Calculated properties

* solid Ni(C4H7N2O2)2 (C4H7N2O2 has SMILES CC(=N[O-])C(C)=NO), molecular crystal, space group C2/c: rev-vdW-DF2 (remark: the crystal has an imaginary mode) density 1.800 g/cm³, lattice constant along the unique axis 16.478 Å
* 4H-silicon carbide (space group P63mc), (B_Si + Al_Si) complex, 4H polytype, charge 0, Cs symmetry, local vibrational mode: the highest of 3, mostly of atoms other than the defect's B, in a phonon gap: r2SCAN meta-GGA (remark: the structure may be metastable in r2SCAN) share of the mode's kinetic energy (on a C 1.66 Å from the defect's B) 0.37, share of the mode's kinetic energy (on a C 1.68 Å from the defect's B) 0.16, share of the mode's kinetic energy (on the defect's B) 0.09, share of the mode's kinetic energy (on a C 1.61 Å from the defect's B) 0.06
* Si(100)(2×1)-Cl, one Cl atop each dimer atom, etch step (*Si)2(*SiCl)SiCl → the surface without it + SiCl2(g) (SiCl2 leaving, with its neighbour's Cl), surface unit cell of 1.18 nm²: rev-vdW-DF2//r2SCAN+rVV10 (remark: not checked against measurements; for the first to leave a perfect terrace) reaction energy (to the adsorbed products, before desorption) 4.29 eV
* gaseous TaH3, name: tantalum trihydride: binary-encounter-Bethe (BEB) theory on Hartree-Fock orbitals with an ωB97M-V threshold (remark: not checked against measurements; Hartree-Fock's electronic state may differ from DFT's) peak total electron-impact ionization cross section 7.29 Å², electron energy at the peak of the ionization cross section 58 eV
* amorphous SiO2 with 4.1 OH per nm², reaction O-[C3H9Si]* + HfCpCl3 → O-Hf(C5H5)Cl2* + [C3H9Si]Cl (HfCpCl3 = trichloro(cyclopentadienyl)hafnium) at a full inhibitor layer of (dimethylamino)trimethylsilane (bound by SiMe3(NMe2) + H* → SiC3H9* + C2H7N; 2.8 per nm²), less one molecule per cell,, 1.45 nm² cell: r2SCAN+rVV10 (remark: one patch of a glass that a learned potential made; the slab has a lower form) reacting Si-Cl distance at the transition state 2.47 Å, reacting Hf-O distance at the transition state 2.26 Å, reacting Si-O distance at the transition state 2.27 Å, reacting Hf-Cl distance at the transition state 2.48 Å
* hydroxylated α-Al2O3(1-102) surface with 4.1 terminal and 4.1 bridging OH groups per nm², band of the Al-O stretch of OH bonded to Al (mixed with the motion of the slab's own bonds; 5 modes per cell), 1.2 nm² supercell: r2SCAN+rVV10 mean length of the stretching bonds 1.789 Å, Cartesian force constant between the bond's two atoms (along the bond) 13.5 eV/Å², share of the named motion in the band 75 %
* CH2NH2 adsorbed on Mo/Si-terminated tetragonal MoSi2(110): rev-vdW-DF2 net Bader charge on the adsorbate -0.56 e, work function change on adsorption (one adsorbate per 1.25 nm²) -0.58 eV, highest harmonic wavenumber of the adsorbate 3431 cm-1
* bare Ru(0001), reaction HfI4 → HfI3* + I* at a full inhibitor layer of butanal (bound by butanal → C4H7O* + ½ H2; 3.8 per nm²), 1.57 nm² cell: r2SCAN+rVV10 (remark: the inhibitors move aside, over an unknown barrier) reacting Hf-I distance at the transition state 3.05 Å, reacting I-Ru distance at the transition state 3.44 Å
* β-silicon nitride, Mg_Si, charge -1, spin 1/2, about Cs symmetry, nucleus: Si with 4 N at 1.64 to 1.77 Å, 3.52 Å from the atom with the most spin, mean of 2 alike: DD-PBE0 on HSE06 geometries (remark: the isotropic part lacks core polarization) isotropic ²⁹Si hyperfine coupling a 3.29 MHz, axial ²⁹Si hyperfine coupling b (A∥ = a + 2b) -0.39 MHz
* HfZrO4 (space group Pc), W on Hf's site, net spin 2 μB at charge 0 and 3 μB at charge -1: HISS (remark: the host also self-traps holes; such values missed their lab check) vertical emission energy if radiative (hole capture at charge -1) 3.90 eV
* layered hexagonal (held flat) AlN with Be on 12.5% of the cation sites and Si on 12.5% of the cation sites, stress-free, one quasi-random Al36Be6Si6N48 cell: r2SCAN meta-GGA (remark: the same calculation in HSE06 missed its lab check) theoretical band gap (counting any defect levels) 3.53 eV
* the gas-phase dissociation Ru(CO)4(OH2) → Ru(CO)3(OH2) + CO: ωB97M-V//ωB97X-D3(BJ) (remark: not checked against measurements) bond dissociation energy at 0 K 1.02 eV